DFT results

With r²SCAN+U, we obtain for CuCo$_{5}$Au$_{6}$O$_{12}$ (P$\bar{3}$1m) an E$_{form}$ of -0.81 eV per atom.
Calculations on Ag$_{3}$Mg$_{7}$Al$_{2}$Te$_{12}$ (I$\bar{4}$2m) with r²SCAN yield an E$_{form}$ of -0.73 eV per atom.
Calculations on Ba3Pt4Zn4 (I-43m) with r²SCAN yield an E$_{form}$ of -0.70 eV per atom.
With r²SCAN+rVV10, we obtain for HoPSe$_{4}$ (P$\bar{1}$) an E$_{form}$ of -0.97 eV per atom.